DFT results

Task: estimate the HSE06 hybrid DFT result for the C-Ge pair (Cᵢ–Ge_Si) in Si (elemental silicon) (charge +1, spin 1/2, about Cs symmetry, nucleus: Si with 4 Si at 2.34 to 2.36 Å, 3.28 Å from the atom with the most spin, mean of 2 alike) (remark: sensitive to the k-mesh; rough, as it's sensitive to the k-mesh; the isotropic part lacks core polarization).
Answer: smallest-magnitude principal value of the ²⁹Si hyperfine tensor -21.6 MHz, intermediate-magnitude principal value of the ²⁹Si hyperfine tensor -22.3 MHz and largest-magnitude principal component of A(²⁹Si) -37.0 MHz